Within RPBE on r2SCAN geometries, Ta migration by the vacancy mechanism in TiSi (Pnma) (on Ti's site, paired with a vacancy of Ti, axes b < c < a, rich limits set by the pure elements or spontaneous vacancies, ignoring other compounds) (remark: the same calculation in r2SCAN missed its lab check; diffusion in real samples may be far faster) is found to have a Q with thermal equilibrium vacancies (Ti-rich limit) of 6.77 eV and a Q with thermal equilibrium vacancies (Si-rich limit) of 5.29 eV. Within optB86b-vdW on r2SCAN geometries, cobalt diffusion via vacancies in cubic Mo₃Al (Pm-3n) (Mo-substitutional, in a pair with V_Mo, rich limits at Δμi = 0 or zero vacancy formation energy, whichever is reached first, without other compounds) (remark: the same calculation in r2SCAN missed its lab check; an upper bound; diffusion in real samples may be far faster) is found to have a Q with thermal equilibrium vacancies (Mo-rich limit) of 5.62 eV and a Q with thermal equilibrium vacancies (Al-rich limit) of 5.32 eV. Chromium diffusion via vacancies in orthorhombic RhSi (Pnma) (Rh-substitutional, in a pair with V_Rh, axes chosen so that c > a > b, rich limits at Δμi = 0 or zero vacancy formation energy, whichever is reached first, without other compounds) was studied in optB86b-vdW on r2SCAN geometries (remark: the same calculation in r2SCAN missed its lab check; an upper bound; diffusion in real samples may be far faster), where its Q with thermal equilibrium vacancies (Rh-rich limit) equals 5.37 eV and its Q with thermal equilibrium vacancies (Si-rich limit) equals 3.80 eV. Platinum diffusion via vacancies in cubic RuSi (Pm-3m) (Ru-substitutional, in a pair with V_Ru, rich limits at Δμi = 0 or zero vacancy formation energy, whichever is reached first, without other compounds) was studied in PBEsol on r2SCAN geometries (remark: the same calculation in r2SCAN missed its lab check; may not be converged with the cell's size; an upper bound; diffusion in real samples may be far faster), where its Q with thermal equilibrium vacancies (Ru-rich limit) equals 5.15 eV and its Q with thermal equilibrium vacancies (Si-rich limit) equals 4.23 eV. Copper diffusion via vacancies in cubic ScAl (Pm-3m) (Al-substitutional, in a pair with V_Al, rich limits at Δμi = 0 or zero vacancy formation energy, whichever is reached first, without other compounds) was studied in RPBE on r2SCAN geometries (remark: the same calculation in r2SCAN missed its lab check; the whole cell distorts, so it may depend on the cell's size; diffusion in real samples may be far faster), where its Q with thermal equilibrium vacancies (Sc-rich limit) equals 2.81 eV and its Q with thermal equilibrium vacancies (Al-rich limit) equals 3.67 eV. Within PBEsol on r2SCAN geometries, rhodium diffusion via vacancies in hexagonal WC (P-6m2) (W-substitutional, in a pair with V_W, rich limits at Δμi = 0 or zero vacancy formation energy, whichever is reached first, without other compounds) (remark: the same calculation in r2SCAN missed its lab check; diffusion in real samples may be far faster) is found to have a Q with thermal equilibrium vacancies (W-rich limit) of 10.19 eV and a Q with thermal equilibrium vacancies (C-rich limit) of 9.70 eV. Within optB86b-vdW on r2SCAN geometries, Pt migration by the vacancy mechanism in VN (P-6m2) (on V's site, paired with a vacancy of V, rich limits set by the pure elements or spontaneous vacancies, ignoring other compounds) (remark: the same calculation in r2SCAN missed its lab check; a structure wasn't relaxed in its final electronic state; diffusion in real samples may be far faster) is found to have a Q with thermal equilibrium vacancies (V-rich limit) of 6.82 eV and a Q with thermal equilibrium vacancies (N-rich limit) of 4.08 eV. Within r²SCAN, calcium diffusion via vacancies in cubic HfC (Fm-3m) (Hf-substitutional, in a pair with V_Hf, rich limits at Δμi = 0 or zero vacancy formation energy, whichever is reached first, without other compounds) (remark: this method missed its lab check; an upper bound; a lower path may be missing; diffusion in real samples may be far faster) is found to have a Q with thermal equilibrium vacancies (Hf-rich limit) of 11.89 eV and a Q with thermal equilibrium vacancies (C-rich limit) of 10.45 eV.